First-principles data

CaLa4O6 [C2/m, #12] was studied in r2SCAN, where its polarization contrast in reflectance at 633 nm equals 32 points, its ⟨ε_2^inter⟩ (λ = 800–2500 nm) equals 9.3, its volume-normalized absorption cross-section of a small spherical particle in water, averaged over λ = 700–1350 nm equals 25.8 μm² per μm³ and its volume-normalized absorption cross-section of a small spherical particle in water, averaged over λ = 400–700 nm equals 14.8 μm² per μm³.
Within r2SCAN, LiS3Y2 [C2/m, #12] is found to have a polarization contrast in reflectance at 633 nm of 3 points, a ⟨ε_2^inter⟩ (λ = 800–2500 nm) of 1.1, a volume-normalized absorption cross-section of a small spherical particle in water, averaged over λ = 700–1350 nm of 31.4 μm² per μm³ and a volume-normalized absorption cross-section of a small spherical particle in water, averaged over λ = 400–700 nm of 5.4 μm² per μm³.
Within r2SCAN, monoclinic tantalum trisulfide is found to have a polarization contrast in reflectance at 633 nm of 18 points.
Within r2SCAN, half-Heusler MgPtSn is found to have a polarization contrast in reflectance at 633 nm of 0 points, a ⟨ε_2^inter⟩ (λ = 800–2500 nm) of 21.0, a volume-normalized absorption cross-section of a small spherical particle in water, averaged over λ = 700–1350 nm of 2.1 μm² per μm³ and a volume-normalized absorption cross-section of a small spherical particle in water, averaged over λ = 400–700 nm of 42.2 μm² per μm³.
Within r2SCAN, SrNd2B15H2 [I4/mmm] is found to have a polarization contrast in reflectance at 633 nm of 3 points, a ⟨ε_2^inter⟩ (λ = 800–2500 nm) of 15.7, a volume-normalized absorption cross-section of a small spherical particle in water, averaged over λ = 700–1350 nm of 28.1 μm² per μm³ and a volume-normalized absorption cross-section of a small spherical particle in water, averaged over λ = 400–700 nm of 6.9 μm² per μm³.
Within r2SCAN, Hf3LiN4 [I4/mmm, #139] is found to have a polarization contrast in reflectance at 633 nm of 11 points, a ⟨ε_2^inter⟩ (λ = 800–2500 nm) of 4.5, a volume-normalized absorption cross-section of a small spherical particle in water, averaged over λ = 700–1350 nm of 29.8 μm² per μm³ and a volume-normalized absorption cross-section of a small spherical particle in water, averaged over λ = 400–700 nm of 8.8 μm² per μm³.
Within r2SCAN, Hf8Li3MgN16Zr4 [C2/m, #12] is found to have a polarization contrast in reflectance at 633 nm of 4 points, a ⟨ε_2^inter⟩ (λ = 800–2500 nm) of 0.6, a volume-normalized absorption cross-section of a small spherical particle in water, averaged over λ = 700–1350 nm of 35.6 μm² per μm³ and a volume-normalized absorption cross-section of a small spherical particle in water, averaged over λ = 400–700 nm of 8.9 μm² per μm³.
Within r2SCAN, Hf6Li2MgN12Zr3 [P-3m1, #164] is found to have a polarization contrast in reflectance at 633 nm of 10 points, a ⟨ε_2^inter⟩ (λ = 800–2500 nm) of 3.4, a volume-normalized absorption cross-section of a small spherical particle in water, averaged over λ = 700–1350 nm of 32.3 μm² per μm³ and a volume-normalized absorption cross-section of a small spherical particle in water, averaged over λ = 400–700 nm of 13.0 μm² per μm³.